First-principles data

RPBE-D3(0) on r2SCAN+rVV10 geometries run on one CO2 molecule on free-standing monolayer h-BN with a pyrene-shaped 16-atom pore (four fused rings) whose 10 edge atoms are each terminated by one H, relaxed defect has inequivalent sides, one taken as the top (remark: r2SCAN+rVV10 missed its lab check on the few such cases measured) finished: adsorption energy in the physisorption well on the upper side, negative if bound = -0.260 eV